DFT results

| Compound | Symmetry | Functional | Result | measured |
|---|---|---|---|---|
| hexagonal Hg1 Na1 Sb1 | P6$_3$/mmc | DFT-PBEsol | density 6.706 g/cm³; mean distance to the nearest neighbour 3.003 Å; lattice constant a 4.765 Å; lattice constant c 8.698 Å; mean distance from the Na site to its 12 nearest neighbours 3.507 Å | - |
| LaScO3 | I4/mcm | DFT-PBE | density 5.745 g/cm³; mean distance to the nearest neighbour 2.159 Å; lattice constant a 5.731 Å; lattice constant c 8.163 Å; mean distance from the Sc site to its 6 nearest neighbours 2.089 Å | LaScO3 (perovskite, Pnma): density 5.786 g/cm³ (from unit-cell volume) |
| orthorhombic Ga1 In3 S4 | Cmmm | DFT-PBEsol | density 5.337 g/cm³; mean distance to the nearest neighbour 2.734 Å; lattice constant a 7.815 Å; lattice constant b 11.06 Å; lattice constant c 3.906 Å; mean distance from the S site to its 6 nearest neighbours 2.764 Å | - |
| orthorhombic Al1 Ga3 N4 | Pmm2 | PBE+D3(BJ) | density 3.988 g/cm³; mean distance to the nearest neighbour 1.828 Å; lattice constant a 3.165 Å; lattice constant b 6.943 Å; lattice constant c 5.537 Å; mean distance from the Ga site to its 3 nearest neighbours 1.844 Å | - |